{"formula": "Nb6AlSn", "sg": "Pm-3", "xc": "r²SCAN", "absorption of a small sphere in water (400 to 700 nm) [μm²/μm³]": 11, "absorption of a small sphere in water (700 to 1350 nm) [μm²/μm³]": 4.4}
{"formula": "Ni2RhPdSi2", "sg": "P4mm", "xc": "r²SCAN", "resistivity times mean free path along worst axis [×10⁻¹⁶ Ω m²]": 17.9}
{"formula": "FrN4", "sg": "P6/mmm", "xc": "r²SCAN+rVV10", "states at Fermi level with spin-orbit coupling [per eV per atom]": 0.42}
{"formula": "Cr2FeC2", "sg": "Cmcm", "xc": "r²SCAN", "electrons per atom (filled shells, Cr 3d)": 5.1, "band centre from the Fermi level (filled shells, Cr 3d) [eV]": -2.81, "electrons per atom (filled shells, Fe 3d)": 6.6, "band centre from the Fermi level (filled shells, Fe 3d) [eV]": -3.03, "electrons per atom (filled shells, C 2p)": 3.3, "band centre from the Fermi level (filled shells, C 2p) [eV]": -5.16}